Task: estimate the HSE06 on r2SCAN geometries result for a Zn atom (bonded to 4 O; 3.80 Å from the defect) at interstitial H (charge +1; as a hydroxyl; nearest metals Ga at 2.4 Å, Ga at 2.5 Å, Ga at 2.6 Å, Zn at 2.9 Å and Zn at 3.1 Å) in amorphous Ga-Zn mixed oxide with a molar Ga-to-Zn ratio of 1:1 (remark: such values missed their lab check; a learned potential made the glass; includes a lasting rearrangement of the glass; the sign means little, as η is near 1).
Answer: QCC C_Q for Zn-67 -13.1 MHz

Q: What does HSE06 on r2SCAN geometries give for a Zn atom (neighbours O at 1.85, 1.87 and 2.02 Å; nearest metal Zn at 2.80 Å; 2.31 Å from the defect) at an O vacancy (charge +2; the missing O was bonded to 1 Ga and 3 Zn; nearest metals Ga at 2.1 Å, Zn at 2.3 Å, Zn at 2.4 Å, Zn at 2.5 Å and Zn at 3.2 Å) in amorphous Ga-Zn mixed oxide with a molar Ga-to-Zn ratio of 1:2 (remark: such values missed their lab check; a learned potential made the glass)?
A: The QCC C_Q for Zn-67 is 47.1 MHz and the asymmetry η_Q of the quadrupole coupling tensor is 0.81.

Q: What does HSE06 on r2SCAN geometries give for a Zn atom (bonded to 5 O; 3.35 Å from the defect) at an O vacancy holding one H (charge -1; as H on metal; the missing O was bonded to 3 Zn; nearest metals Zn at 1.7 Å, Zn at 1.7 Å, Zn at 2.8 Å, Zn at 3.1 Å and In at 3.1 Å) in amorphous In-Zn mixed oxide with a molar In-to-Zn ratio of 1:2 (remark: such values missed their lab check; a learned potential made the glass; it may ionize in a larger cell; metals trap two of the electrons, and in HSE06 such forms are almost never as stable as charge +1; includes a lasting rearrangement of the glass)?
A: The QCC C_Q for Zn-67 is 14.9 MHz.

Task: estimate the HSE06 on r2SCAN geometries result for a Zn atom (bonded to 3 O; 3.72 Å from the defect) at an O vacancy (charge 0; the missing O was bonded to 4 Zn; nearest metals Zn at 1.6 Å, Zn at 1.7 Å, Zn at 1.8 Å, Zn at 2.0 Å and Zn at 3.4 Å) in amorphous In-Zn oxide (In:Zn = 1:5) (remark: such values missed their lab check; a learned potential made the glass).
Answer: QCC C_Q for Zn-67 52.0 MHz